rutile TiO2, (111) film at -3% biaxial strain, space group Cm by PBEsol (remark: not checked against measurements) → ΔE_strain relative to the unstrained structure 76.0 meV per formula unit, mean of the two in-plane principal stresses (tension taken as positive) -13.6 GPa